Simulation summary

We ran GGA-PBEsol on the neutral Ta vacancy in ScTaFe4 (F-43m) (24-atom cell) and found that its density of states within about 0.4 eV of the Fermi level is 1.011 states/eV per atom, its spin polarisation near the Fermi level is -7.11 %, its net spin moment of the cell is 21.41 μB and its largest spin moment on one atom is 1.586 μB.
When Hf5Fe4Al (P4/mmm) is calculated with GGA-PBEsol, the density of states within about 0.4 eV of the Fermi level is 0.627 states/eV per atom, the spin polarisation near the Fermi level is 27.11 % and the largest spin moment on one atom is 0.640 μB.
We ran r²SCAN on PtPd4Bi (C2/m) and found that its density of states within about 0.4 eV of the Fermi level is 0.719 states/eV per atom.
We ran GGA-PBEsol on a substitutional Ni dopant (14-fold site) in elemental chromium (Pm-3n) (1 in 32) and found that its density of states within about 0.4 eV of the Fermi level is 0.888 states/eV per atom.